First-principles data

TiRuBi2O8 (Amm2); DFT-PBEsol; density of states within about 0.4 eV of the Fermi level: 0.383 states/eV per atom
monoclinic LaPdAl2Ge (C2, monoclinic); vdW-DF-C09; density of states within about 0.4 eV of the Fermi level: 0.267 states/eV per atom